Calculated properties

1. wurtzite GaN (space group P63mc), In on Ga's site next to Mg on Ga's site, charge 0, spin 1/2, about C1 symmetry, nucleus: Ga with 4 N at 1.92 to 1.95 Å, 5.05 Å from the atom with the most spin: HSE (remark: may not be the lowest state of this charge; the cell is far too small for this state; sensitive to the k-mesh) ⁶⁹Ga nuclear quadrupole coupling eQV_zz/h -9.03 MHz, quadrupole asymmetry parameter 0.61, Voronoi atomic spin population ρ -0.001 electrons, PAW-sphere s spin population of the atom -0.002 electrons, d-projected spin magnetization within the atom's PAW sphere 0.003 electrons